First-principles data

Task: estimate the r²SCAN result for Zr4Ta4N11 (P-1).
Answer: density 7.82 g/cm³, cohesive energy 7.02 eV/atom and states at Fermi level 0.188 per eV per atom

Task: estimate the r²SCAN result for BN (F-43m).
Answer: density 3.50 g/cm³ and cohesive energy 6.81 eV/atom
In the lab, it shows a density of 3.48 g/cm³ (cubic, theoretical full density) and a cohesive energy of 6.5 eV per atom (cubic, corrected for zero-point energy).

Task: estimate the r²SCAN result for SrMnO3 (Pm-3m).
Answer: density 5.81 g/cm³, energy above competing phases 38 meV/atom and cohesive energy 5.30 eV/atom

Q: What does r²SCAN give for trigonal Al2Be2Zr4C7 (P-3m1, no. 164)?
A: The density is 4.90 g/cm³, the energy above competing phases is 260 meV/atom, the cohesive energy is 6.46 eV/atom and the states at Fermi level is 0.15 per eV per atom.

Q: What does r²SCAN+rVV10 give for tetragonal GaIn2Os (P42/mnm, no. 136)?
A: The density is 9.71 g/cm³, the energy above competing phases is -5 meV/atom and the cohesive energy is 4.36 eV/atom.

Task: estimate the rev-vdW-DF2 result for orthorhombic TiNF (titanium nitride fluoride) (Pmmn, no. 59).
Answer: density 3.83 g/cm³ and energy above competing phases 75 meV/atom

Task: estimate the r²SCAN+rVV10 result for monoclinic ZrCrSc2Ge4Se12 (C2, no. 5).
Answer: density 4.93 g/cm³, energy above competing phases 66 meV/atom, cohesive energy 4.24 eV/atom and states at Fermi level 0.19 per eV per atom

Task: estimate the r²SCAN result for monoclinic Ta2Mg2SrBaN6 (P21/m, no. 11).
Answer: density 6.95 g/cm³, energy above competing phases 14 meV/atom and cohesive energy 5.63 eV/atom

Q: What does r²SCAN+rVV10 give for rhombohedral InRbTeSe (R3m, no. 160)?
A: The density is 5.31 g/cm³, the energy above competing phases is 123 meV/atom and the cohesive energy is 3.04 eV/atom.

Q: What does r²SCAN+rVV10 give for Cs2NaTaTe4 (C2/c)?
A: The density is 4.66 g/cm³, the energy above competing phases is 26 meV/atom and the cohesive energy is 3.57 eV/atom.

Q: What does OFR2 give for orthorhombic IrRuTiHf (Cmcm, no. 63)?
A: The density is 13.50 g/cm³ and the states at Fermi level is 0.51 per eV per atom.

Q: What does r²SCAN give for monoclinic V5S8 (pentavanadium octasulfide) (C2/m, no. 12)?
A: The density is 3.41 g/cm³, the energy above competing phases is 34 meV/atom, the cohesive energy is 4.78 eV/atom and the states at Fermi level is 0.24 per eV per atom.
In experiments on V5S8 (C2/m), the density is 3.9 g/cm³ (single crystal, F2/m setting, measured density).

Q: What does r²SCAN+rVV10 give for monoclinic GaInMg8Li2O12 (C2/m, no. 12)?
A: The density is 4.36 g/cm³, the energy above competing phases is 37 meV/atom and the cohesive energy is 5.09 eV/atom.

Q: What does r²SCAN give for triclinic Zn2Ta9 (P-1, no. 2)?
A: The density is 15.30 g/cm³, the energy above competing phases is 86 meV/atom, the cohesive energy is 6.75 eV/atom and the states at Fermi level is 0.98 per eV per atom.

Q: What does r²SCAN+rVV10 give for orthorhombic Al3GaSb2As2 (Pmn21, no. 31)?
A: The density is 4.39 g/cm³ and the cohesive energy is 3.61 eV/atom.

Q: What does r²SCAN+rVV10 give for orthorhombic Os2ThP2 (Pnma, no. 62)?
A: The density is 13.60 g/cm³, the energy above competing phases is -23 meV/atom and the cohesive energy is 7.04 eV/atom.